First-principles data

Formula; System; Functional; Remark; Binding energy per atom against free atoms (positive if bound) [eV]
2-atom Sn cluster supported on H-covered Ru(0001) (one full layer of H, all in fcc hollows); lowest form found, unreacted with the surface; PBEsol; "the same calculation in r2SCAN+rVV10 missed its lab check; the program warned about an electronic state"; 3.84